Simulation summary

## rhombohedral tungsten molybdenum oxide (WMoO6) (No. 146), (02-21) face
r2SCAN+U results
γ_surf: 0.75 J/m^2

## VTc4Si3 (I4/mcm), (100) surface
DFT (r2SCAN) results
γ_surf: 2.14 J/m^2

## triclinic CuGaGeSiAs2P2 (No. 1), (01-2) face
DFT (r2SCAN) results
remark: may be polar
γ_surf: 0.87 J/m^2

## orthorhombic GdMnNi2Cu2 intermetallic (No. 44), (013) face
DFT (r2SCAN) results
γ_surf: 1.62 J/m^2

## KTlTe (Pnma), (013) surface
r2SCAN+rVV10 results
γ_surf: 0.28 J/m^2

## monoclinic Cd2In6Sn2AsP9 (No. 5), (11-1) face
r2SCAN+rVV10 results
remark: may be polar
γ_surf: 0.90 J/m^2

## MnCo7 (Fm-3m), (331) surface
DFT (r2SCAN) results
γ_surf: 2.61 J/m^2

## tetragonal Re2IrAl2 intermetallic (No. 139), (105) face
DFT (PBEsol) results
γ_surf: 2.69 J/m^2

## orthorhombic SnGeSi2 (No. 24), (011) face
DFT (r2SCAN) results
γ_surf: 1.16 J/m^2

## cubic NF3 (No. 217), (110) face
r2SCAN+rVV10 results
γ_surf: 0.08 J/m^2

## columbite MgNb2O6, (310) face
DFT (r2SCAN) results
γ_surf: 1.20 J/m^2

## hexagonal Li2Ag intermetallic (No. 191), (11-22) face
DFT (PBEsol) results
remark: perhaps lowered by a distortion
γ_surf: 0.74 J/m^2

## orthorhombic KBaBiUO7 (No. 74), (011) face
DFT (r2SCAN) results
remark: may be polar
γ_surf: 0.84 J/m^2

## tetragonal YB2C2 (No. 140), (103) face
DFT (r2SCAN) results
γ_surf: 1.87 J/m^2

## Sc2WOs3 (P63/mmc), (11-20) surface
DFT (LDA) results
γ_surf: 2.85 J/m^2

## hexagonal silver chloride (AgCl) (No. 194), (11-22) face
DFT (r2SCAN) results
γ_surf: 0.17 J/m^2

## cubic thallium lanthanum selenide (TlLaSe2) (No. 227), (210) face
r2SCAN+rVV10 results
γ_surf: 0.63 J/m^2

## rhombohedral yttrium silver oxide (YAgO2) (No. 166), (01-12) face
DFT (r2SCAN) results
γ_surf: 0.78 J/m^2

## hexagonal nickel gallium telluride (Ni3GaTe2) (No. 194), (10-14) face, ISPIN = 1
r2SCAN+rVV10 results
γ_surf: 0.60 J/m^2

## Au2Zn3 (P-3m1), (10-10) surface
r2SCAN+rVV10 results
γ_surf: 1.19 J/m^2

## hexagonal Zn2In intermetallic (No. 194), (10-11) face
DFT (r2SCAN) results
γ_surf: 0.54 J/m^2

## orthorhombic Cu2SiTe3 (No. 62), (010) face
DFT (r2SCAN) results
γ_surf: 0.17 J/m^2

## Sr2MgTeO6 (R-3), (10-14) surface
DFT (r2SCAN) results
γ_surf: 1.36 J/m^2

## rhombohedral LuHf3NiIr3Bi4 (No. 160), (02-21) face, ISPIN = 1
r2SCAN+rVV10 results
γ_surf: 1.76 J/m^2

## cubic barium aluminum silicide (Ba3Al7Si16) (No. 218), (210) face
DFT (r2SCAN) results
γ_surf: 0.90 J/m^2

## SOF2 (Pca21), (211) surface
r2SCAN+rVV10 results
γ_surf: 0.18 J/m^2

## TlInGaI3 (P21/m), (013) surface
r2SCAN+rVV10 results
γ_surf: 0.21 J/m^2

## orthorhombic lanthanum aluminum oxide (LaAlO3) (No. 74), (121) face
DFT (r2SCAN) results
γ_surf: 1.50 J/m^2

## trigonal PbGe2O6 (No. 150), (11-21) face
DFT (r2SCAN) results
γ_surf: 1.17 J/m^2

## NaBr2Cl (Pnma), (111) surface
r2SCAN+rVV10 results
γ_surf: 0.18 J/m^2

## cubic lead cadmium oxide (Pb3Cd2O8) (No. 212), (210) face
DFT (r2SCAN) results
γ_surf: 0.86 J/m^2

## orthorhombic Sn3GeO8 (No. 65), (111) face
DFT (r2SCAN) results
γ_surf: 1.54 J/m^2